[HSE12] (10-10) rhombohedral NiPdF6 surface in #148, 7.1 Å film: net magnetization = 0.15 Bohr magnetons per atom
[PBEsol] HgB2SnO6 in R-3, neutral O vacancy, 40-atom cell, from the pure elements: formation energy E_f = 4.74 eV
[LDA] (11-20) rhombohedral Al3InAs2Sb2 surface in #160, 8.5 Å film: E_vac − E_CBM = 4.17 eV
[PBEsol+DMFT] HfNbSn in I4/mmm, (001) surface, 15.2 Å film: largest long-lived d-shell local moment in the paramagnetic state = 0.065 Bohr magnetons, maximum instantaneous local moment of a d shell = 1.708 Bohr magnetons, quasiparticle mass enhancement = 1.044